DFT results

1. CaPbAl$_{4}$O$_{8}$ [Imm2], (010) facet: DFT-r2SCAN surface energy per unit area 1.43 J/m2
2. Pt4SeS3 [P-4m2], (102) surface: DFT-r2SCAN surface energy per unit area 0.88 J/m2
3. Sc$_{2}$Mn$_{3}$Cu$_{9}$Sb$_{7}$ [P$\bar{6}$], (10$\bar{1}$0) facet: DFT-r2SCAN surface energy per unit area 0.57 J/m2
4. AlB2-type manganese diboride [P6/mmm], (10$\bar{1}$1) facet: DFT-r2SCAN surface energy per unit area 1.74 J/m2
5. Hg$_{2}$Ge$_{2}$As$_{3}$P [C2], (310) facet: DFT-r2SCAN surface energy per unit area 0.51 J/m2
6. Mn5Co2 [C2/m], (20-3) surface: DFT-r2SCAN surface energy per unit area 1.91 J/m2
7. potassium hexachlorotellurate [P2$_{1}$/c], (11$\bar{1}$) facet: r2SCAN+rVV10 surface energy per unit area 0.24 J/m2
8. BaY2F8 [I222], (110) surface: DFT-r2SCAN (remark: perhaps lowered by a distortion) surface energy per unit area 0.50 J/m2
9. Ba$_{3}$P$_{6}$O$_{6}$N$_{8}$ [P$\bar{3}$], (10$\bar{1}$0) facet: DFT-r2SCAN surface energy per unit area 0.83 J/m2
10. Fe$_{3}$Ir$_{4}$ [I4/mmm], (103) facet: DFT-r2SCAN (remark: perhaps lowered by a distortion) surface energy per unit area 2.47 J/m2
11. CuBSeS [Cc], (221) facet: DFT-r2SCAN surface energy per unit area 0.41 J/m2
12. InAsTe$_{3}$ [Cmc2$_{1}$], (010) facet: r2SCAN+rVV10 surface energy per unit area 0.15 J/m2
13. Ti2Pd3 [Cmcm], (001) surface: DFT-r2SCAN surface energy per unit area 1.68 J/m2
14. Y2Hf2N3 [C2/m], (31-1) surface: DFT-r2SCAN surface energy per unit area 1.32 J/m2
15. Li$_{3}$RhAl$_{4}$ [I4/mmm], (001) facet: DFT-r2SCAN surface energy per unit area 1.08 J/m2
16. Ca$_{3}$NbO$_{6}$ [R$\bar{3}$], (11$\bar{2}$0) facet: DFT-r2SCAN (remark: perhaps lowered by a distortion) surface energy per unit area 0.58 J/m2